Calculated properties

Within r2SCAN, MoLaN$_{3}$(110) (C2/c, #15) is found to have an ionization potential (IP) of 4.94 eV.
Within r2SCAN+rVV10, Ga$_{3}$Hf$_{6}$Na$_{2}$N$_{4}$ (P3m1, #156) (remark: the magnetic order is undecided) is found to have a total magnetic moment per atom of 0.06 μ_B/atom.
Ga$_{2}$BaTe$_{4}$ (P4/nbm, #125) was studied in r2SCAN+rVV10, where its B$_{0}$ equals 26 GPa.
Mo$_{3}$Nb$_{2}$S$_{8}$Cl$_{2}$ (R3m, #160) was studied in HSE06+D3, where its V/N equals 17.2 Å³ per atom.
Within r2SCAN, the neutral oxygen vacancy in hexagonal InGdO$_{3}$ (O-rich) is found to have an E$_{form}$ of 4.05 eV.
Within r2SCAN, WTi$_{7}$N$_{8}$(100) (Fm$\bar{3}$m, #225) is found to have a surface energy per unit area of 1.44 J/m2.
InMg$_{6}$LiTe$_{8}$(010) (Imm2, #44) was studied in r2SCAN+rVV10, where its surface energy per unit area equals 0.42 J/m2.
Within r2SCAN+rVV10, ordered Mg$_{0.5}$Hg$_{0.5}$Te (Pmc2$_{1}$, #26) is found to have a B$_{0}$ of 40 GPa.
Within r2SCAN, Ta$_{2}$HfYb$_{2}$C$_{5}$ (P2/m, #10) is found to have a ρ$_{calc}$ of 12.23 g/cc, an E$_{coh}$ of 7.08 eV per atom and a DOS at E$_{F}$ of 0.382 per eV per atom.
Al$_{2}$Au$_{3}$Cu (Pmn2$_{1}$, #31) was studied in LDA, where its total magnetic moment per atom equals 0.00 μ_B/atom.
Within r2SCAN, the (100) surface of Rb3PbLa4Ta5O21 (P21/m) is found to have a surface energy per unit area of 0.28 J/m2.
Within r2SCAN, Ag$_{2}$CsTe$_{2}$ (P4/nmm, #129) (remark: −0.44 eV on another face) is found to have a DFT-r2SCAN COOH adsorption energy of -0.95 eV.
Within r2SCAN, AuBiO$_{2}$ (Pnma, #62) is found to have a ρ$_{calc}$ of 10.16 g/cc, an energy above the convex hull of competing phases of 82 meV per atom and an E$_{coh}$ of 3.63 eV per atom.
Within r2SCAN+rVV10, RuBa$_{6}$Te$_{2}$ (Fm$\bar{3}$m, #225) is found to have a total magnetic moment per atom of 0.00 μ_B/atom.
Within r2SCAN+rVV10, Sc$_{6}$Cs$_{2}$S$_{9}$ (P$\bar{3}$1m, #162) (remark: with most of the surface rearranged) is found to have a weighted surface energy γ̄ (Wulff shape) of 0.54 J/m2, an area fraction of the dominant facet family in the Wulff shape of 55 %, a Wulff shape flatness of 1.52, an elongation of the Wulff shape of 1, a sphericity of the equilibrium crystal shape of 0.84 and a nanoparticle formation energy (size 5 nm) of -1.983 eV per atom.
Within r2SCAN, the (0001) surface of Hf24In7Ga8B24 (P321) is found to have a r2SCAN energy change on adsorption of H$_{2}$O without dissociation of -0.26 eV.